Calculated properties

With r2SCAN, we obtain for Ir substituting for Hf in HfSiO4 (I41/amd) (1 in 8) a net spin moment of the cell of 1 μB and a largest spin moment on one atom of 0.542 μB.

With r2SCAN, we obtain for W<sub>Si</sub> in BaSi<sub>2</sub> (P6/mmm, #191) (substituted fraction x = 1/24) a density of states within about 0.4 eV of the Fermi level of 0.450 states/eV per atom.

Calculations on V<sub>Pt</sub><sup>×</sup> in PtAl<sub>4</sub>Si (R-3m, #166) (24 atoms per supercell) with r2SCAN yield a density of states within about 0.4 eV of the Fermi level of 0.294 states/eV per atom.

Calculations on a (101) slab of Mg<sub>5</sub>In<sub>4</sub>Al (P4/mmm, #123) (9.4 Å thick layer) with PBEsol yield a work function of 3.86 eV.

Calculations on a Ru_{Pt}^{0} center in monoclinic Pt2IrRuLa8 (P2/m) (24-atom cell, from the pure elements) with HSE06 (remark: doubtful: it includes the strain energy of another functional's geometry) yield a formation energy of 1.57 eV.

With r2SCAN, we obtain for a neutral Ga-on-P antisite (site 1 of 6) in In5GaP6 (P3m1) (36-atom cell) (remark: doubtful) a net spin moment of the cell of 0.124 μB and a largest spin moment on one atom of 0.017 μB.

With PBEsol, we obtain for K<sub>Sr</sub> in SrAgCu<sub>2</sub>Sb<sub>2</sub> (P-3m1, #164) (substituted fraction x = 1/4) a substitution energy of 1.44 eV.

Calculations on RhNbSe<sub>2</sub>Te<sub>2</sub> (Pm, #6) with rev-vdW-DF2 yield a lattice constant a of 6.165 Å, a lattice constant b of 3.654 Å and a lattice constant c of 6.338 Å.

With LDA, we obtain for a (10-10) slab of MgScGa (P-62m, #189) (12.0 Å thick layer) a work function of 3.54 eV.

With LDA, we obtain for H<sub>i</sub><sup>×</sup> in Mg<sub>4</sub>Sn<sub>3</sub>Ge<sub>3</sub>O<sub>16</sub> (P3m1, #156) (26 atoms per supercell, pure elements as reference) (remark: doubtful: it includes the strain energy of another functional's geometry) a formation energy of 0.36 eV.

Calculations on In4AlP2As3 (Cm) with r2SCAN yield a hole mass (harmonic mean over directions) of 0.152 m_e.

Calculations on Sc<sub>Hf</sub><sup>×</sup> in ScHfPtPd (F-43m, #216) (32 atoms per supercell, pure elements as reference) with PBEsol (remark: doubtful) yield a formation energy of -0.63 eV.